Calculations on a Pb dopant on a Ga site in GaAl₂Sb₃ (gallium aluminum antimonide) (P2) (1-in-4 replacement) with r²SCAN yield a lattice constant a of 6.230 Å, a lattice constant b of 6.230 Å, a lattice constant c of 9.835 Å, a mean distance from the doped site to its 4 nearest neighbours of 2.943 Å and a change in volume per atom of 3.147 %.
Calculations on CaLa₂Te₃ (calcium lanthanum telluride) (P3̄m1) with r²SCAN yield a lattice constant a of 4.561 Å and a lattice constant c of 11.23 Å.